Computed values

Pt7Ag4 (C2/m, No. 12) / r²SCAN, intrinsic part, bands filled at 300 K / r2SCAN spin Hall conductivity with spin polarization parallel to the spin current 195 ħ/e S/cm / r2SCAN SHC 1412 ħ/e S/cm
CaPd3O4 (Pm-3n, No. 223) / r²SCAN, intrinsic part, bands filled at 300 K / r2SCAN spin Hall conductivity with spin polarization parallel to the spin current 0 ħ/e S/cm / r2SCAN SHC 217 ħ/e S/cm
ScSe5 (Cmcm, No. 63) / r²SCAN, intrinsic part, bands filled at 300 K / r2SCAN spin Hall conductivity with spin polarization parallel to the spin current 46 ħ/e S/cm / r2SCAN SHC 58 ħ/e S/cm
Th3Bi2As (C2/m, No. 12) / r²SCAN, intrinsic part, bands filled at 300 K / r2SCAN spin Hall conductivity with spin polarization parallel to the spin current 62 ħ/e S/cm / r2SCAN SHC -59 ħ/e S/cm
Pt4Ag (R-3m) / r²SCAN, intrinsic part, bands filled at 300 K / r2SCAN spin Hall conductivity with spin polarization parallel to the spin current 324 ħ/e S/cm / r2SCAN SHC 1710 ħ/e S/cm
Sc2TiPt3 (Immm) / r²SCAN, intrinsic part, bands filled at 300 K / r2SCAN spin Hall conductivity with spin polarization parallel to the spin current 116 ħ/e S/cm / r2SCAN SHC 98 ħ/e S/cm
YSc2 (R-3m, No. 166) / r²SCAN, intrinsic part, bands filled at 300 K (remark: without its moments) / r2SCAN spin Hall conductivity with spin polarization parallel to the spin current 33 ħ/e S/cm / r2SCAN SHC 132 ħ/e S/cm
BiIn4Te3 (I4/mmm, No. 139) / r²SCAN, intrinsic part, bands filled at 300 K / r2SCAN spin Hall conductivity with spin polarization parallel to the spin current 36 ħ/e S/cm / r2SCAN SHC -4 ħ/e S/cm
tetragonal Mo5Si3 (I4/mcm) / r²SCAN, intrinsic part, bands filled at 300 K / r2SCAN spin Hall conductivity with spin polarization parallel to the spin current 101 ħ/e S/cm / r2SCAN SHC 5 ħ/e S/cm
Bi4As3Se (Pm, No. 6) / r²SCAN, intrinsic part, bands filled at 300 K / r2SCAN spin Hall conductivity with spin polarization parallel to the spin current 148 ħ/e S/cm / r2SCAN SHC 286 ħ/e S/cm
Cu2GeSe2S (Imm2) / r²SCAN, intrinsic part, bands filled at 300 K / r2SCAN spin Hall conductivity with spin polarization parallel to the spin current 56 ħ/e S/cm / r2SCAN SHC 31 ħ/e S/cm
Sr2CuO4 (I4/mmm, No. 139) / r²SCAN, intrinsic part, bands filled at 300 K / r2SCAN spin Hall conductivity with spin polarization parallel to the spin current 12 ħ/e S/cm / r2SCAN SHC 9 ħ/e S/cm
Ta6W3Re (P21/m, No. 11) / r²SCAN, intrinsic part, bands filled at 300 K (remark: two meshes differ by 67) / r2SCAN spin Hall conductivity with spin polarization parallel to the spin current 100 ħ/e S/cm
YTe5 (Cmcm, No. 63) / r²SCAN, intrinsic part, bands filled at 300 K / r2SCAN spin Hall conductivity with spin polarization parallel to the spin current 114 ħ/e S/cm / r2SCAN SHC 82 ħ/e S/cm
hexagonal Pd2Ge (P-62m) / r²SCAN, intrinsic part, bands filled at 300 K / r2SCAN spin Hall conductivity with spin polarization parallel to the spin current 109 ħ/e S/cm / r2SCAN SHC 149 ħ/e S/cm
Hf2AlGe3 (Amm2, No. 38) / r²SCAN, intrinsic part, bands filled at 300 K / r2SCAN spin Hall conductivity with spin polarization parallel to the spin current 132 ħ/e S/cm / r2SCAN SHC -532 ħ/e S/cm
Ba5Zn6 (Cmmm) / r²SCAN, intrinsic part, bands filled at 300 K / r2SCAN spin Hall conductivity with spin polarization parallel to the spin current 200 ħ/e S/cm / r2SCAN SHC 269 ħ/e S/cm
Ca2Ru3Ir2B4 (Fmmm, No. 69) / r²SCAN, intrinsic part, bands filled at 300 K / r2SCAN spin Hall conductivity with spin polarization parallel to the spin current 164 ħ/e S/cm / r2SCAN SHC -37 ħ/e S/cm
Al2Hf5N3 (R-3m, No. 166) / r²SCAN, intrinsic part, bands filled at 300 K / r2SCAN spin Hall conductivity with spin polarization parallel to the spin current 88 ħ/e S/cm / r2SCAN SHC -403 ħ/e S/cm
Sb3OSe3 (P63/m, No. 176) / r²SCAN, intrinsic part, bands filled at 300 K / r2SCAN spin Hall conductivity with spin polarization parallel to the spin current 353 ħ/e S/cm / r2SCAN SHC 129 ħ/e S/cm
HfZr4C5 (R-3m, No. 166) / r²SCAN, intrinsic part, bands filled at 300 K / r2SCAN spin Hall conductivity with spin polarization parallel to the spin current 2 ħ/e S/cm / r2SCAN SHC -322 ħ/e S/cm
rock-salt LaSb (Fm-3m, No. 225) / r²SCAN, intrinsic part, bands filled at 300 K / r2SCAN spin Hall conductivity with spin polarization parallel to the spin current 0 ħ/e S/cm / r2SCAN SHC 8 ħ/e S/cm
FeB-type HfSi (Pnma) / r²SCAN, intrinsic part, bands filled at 300 K / r2SCAN spin Hall conductivity with spin polarization parallel to the spin current 162 ħ/e S/cm / r2SCAN SHC -1003 ħ/e S/cm
Ti5Ru3 (P4/mmm, No. 123) / r²SCAN, intrinsic part, bands filled at 300 K / r2SCAN spin Hall conductivity with spin polarization parallel to the spin current 82 ħ/e S/cm / r2SCAN SHC 25 ħ/e S/cm